Within r2SCAN meta-GGA, In4AlSb5 (I-4m2) (+0.75% shear strain between [110] and [001]) is found to have a calculated energy band gap of 0.36 eV.

cubic MgYCu2 (Fm-3m, cubic) was studied in r2SCAN meta-GGA, where its calculated energy band gap equals 0.00 eV.